Computed values

PtAgBi2 intermetallic (P-3m1, #164) was studied in PET-OMat-S (machine-learned potential), where its V/N equals 25.3 Å^3/atom.